| Crystal | Functional | Shortest adsorbate-to-substrate C–Rh bond distance [Å] | Length of the C–C bond in the adsorbed state [Å] | d_C–O of the adsorbed species [Å] |
|---|---|---|---|---|
| CCO on the (111) surface of rhodium | rev-vdW-DF2 | 2.02 | 1.33 | 1.16 |